DFT results

| compound | system | method | remark | electric quadrupole coupling constant C_Q of the O-17 nucleus [MHz] | asymmetry parameter of the nuclear quadrupole interaction |
|---|---|---|---|---|---|
| a-InGaZnO₄ cooled at a rate of 270 × 10¹² K/s | O atom (of a hydroxyl; neighbours Zn at 2.09 Å (which has 4 O), In at 2.18 Å (5 O), In at 2.23 Å (5 O); H at 1.027 Å; 1.03 Å from the defect) at interstitial H (charge +1; as a hydroxyl; nearest metals In at 2.4 Å, In at 2.6 Å, Zn at 2.8 Å, Zn at 2.8 Å and Ga at 2.8 Å) | DFT-r2SCAN | such values missed their lab check; a learned potential made the glass; the sign means little, as η is near 1 | 3.33 | 0.84 |